{"formula": "Ca2MgInO", "sg": "P4/mmm", "xc": "DFT-r2SCAN", "remark": "doubtful: the cell and its end members may not have kept one structure", "E_mix (ref. Ca3InO and Mg3InO, both Pm-3m) [meV/atom]": -17.90}
{"formula": "CaMg2InO", "sg": "P4/mmm", "xc": "DFT-r2SCAN", "remark": "doubtful: the cell and its end members may not have kept one structure", "E_mix (ref. Ca3InO and Mg3InO, both Pm-3m) [meV/atom]": 20.75}